Calculated properties

Formula  Symmetry  System  Method  Remark  Effective mass of electrons [m₀]
CsAsS3  Immm  -  mBEEF  -  1.81
tetragonal CrLiKO$_{4}$  I$\bar{4}$, tetragonal  -  vdW-DF-C09  doubtful  5.31
LiMnBi  P4/nmm  -  DFT (r2SCAN)  -  0.60
Sc5In2N7  C2/m  C2/m order with 38% unlike pairs  r²SCAN+rVV10  -  0.48
BiAlCl6  R-3  -  DFT (PBEsol)  -  1.02
In2MoWN6  R3  -  DFT (r2SCAN)  -  0.92
triclinic Cu$_{4}$P$_{3}$S$_{4}$  P$\bar{1}$, triclinic  fixed Cu$_{4}$P$_{3}$Se$_{4}$ cell  DFT (PBEsol)  -  0.51
rhombohedral Bi$_{3}$SbSeTe$_{5}$  R3m, rhombohedral  -  rev-vdW-DF2  doubtful: the gap is so narrow that the bands may be inverted  0.09
PbBeZn2Se4  P3m1  -  GLLB-SC  -  1.10
tetragonal Pb$_{4}$CdS$_{5}$  I4/mmm, tetragonal  ε_[100] = +1%, uniaxial  DFT (r2SCAN)  -  0.26
hexagonal Ca$_{3}$N$_{2}$  P6$_{3}$/mmc, hexagonal  -  DFT-LDA  -  0.27
cubic Cu$_{4}$I$_{3}$Cl  P$\bar{4}$3m, cubic  -1.5% equibiaxial strain in (001)  DFT (r2SCAN)  -  0.21
trigonal Sc$_{2}$LiNaS$_{4}$  P3m1, trigonal  -1.5% equibiaxial strain in (0001)  DFT (PBEsol)  -  0.73
palmierite-type V$_{2}$Sr$_{3}$O$_{8}$  -  -  mBJ  -  2.93
TaO2  I41/a  +4.5% shear strain between [110] and [001]  HSEsol  -  1.10
monoclinic ZrO2  P21/c  -  DFT (r2SCAN)  -  1.53
trigonal Mg$_{4}$STe$_{3}$  P3m1, trigonal  -  DFT (r2SCAN)  -  0.27
tetragonal CuMgRbTe$_{2}$  I$\bar{4}$m2, tetragonal  ε_[110] = +3%, uniaxial  DFT (r2SCAN)  -  0.20
tetragonal CdSiN$_{2}$  I$\bar{4}$2d, tetragonal  -1.2% equibiaxial strain in (001)  DFT (PBEsol)  -  0.31
hexagonal ZnSnSe$_{2}$  P6$_{3}$mc, hexagonal  -  MVS  -  0.42
monoclinic ZnCdMg$_{2}$Te$_{4}$  Cm, monoclinic  -  DFT (r2SCAN)  -  0.17
AlN  -  -  WC  -  0.30
CH7N7O4  Pc  at 4 GPa  EV93  -  3.54
Fr3KBr4  Cmmm  -1.5% uniaxial strain along [010]  rSCAN  -  0.36